Simulation summary

Cr3Ir (space group #223), In substitutional on Ir (In_{Ir}), 1 in 8 | SevenNet-0 (machine-learned potential) | ΔE_sub: 1.7 eV
NiC4N2H8O4 (space group #12), 2D form, 1 layer | PBEsol+U+SOC | calculated band gap: 3.0 eV
Mg3SSe2 (space group Cc), (010) surface, 18.6 Å film | DFT-HSE06 | surface energy σ: 0.5 J/m2
SrLu2O4 (space group I41/amd), Cl substituting for O, 1 in 16 | DFT-r2SCAN | a-axis length: 6.878 Å | c-axis length: 9.733 Å | average distance from the impurity site to the 4 nearest atoms: 2.763 Å | per-atom volume change ΔV/V0: 2.972 %
LiYF4 (space group I41/a), (101) surface, 9.3 Å film | BEEF-vdW (remark: doubtful: the cell's symmetry or starting geometry may have kept it from a lower structure) | electron affinity (EA): 2.2 eV
double perovskite Ca2FeMoO6, (010) surface plane, 5.5 Å film | DFT-r2SCAN | largest local spin magnetic moment μ_spin: 3.488 μ_B
HfZrO (space group P21/c), V substituting for Zr, 1 in 8 | DFT-PBEsol | average DOS within approximately ±0.4 eV of the Fermi level: 0.429 states/eV per atom
SrAgAl6 (space group #123) | PET-OMAD-S (machine-learned potential) | G_Hill: 29.70 GPa | Young's modulus (Voigt–Reuss–Hill average): 76.77 GPa | elastic stiffness constant C11: 94.00 GPa | elastic stiffness constant C12: 33.89 GPa | elastic stiffness constant C13: 49.26 GPa | elastic stiffness constant C33: 107.5 GPa
Ti2Rh5Si (space group Pbam) | DFT-PBEsol | bulk modulus: 251 GPa
Ag2GeSTe2 (space group #36), (100) surface plane, 6.5 Å film | DFT-HSE06 | calculated band gap: 1.7 eV
Si8P7N (space group #8) | vdW-DF2 (remark: doubtful: the gap is so narrow that the bands may be inverted) | conduction-band effective mass: 0.51 mₑ
SrMg6Ga2 (space group #123), Al substitutional on Mg (Al_{Mg}) (site 1 of 3), 1 in 24 | DFT-PBEsol | average DOS within approximately ±0.4 eV of the Fermi level: 0.398 states/eV per atom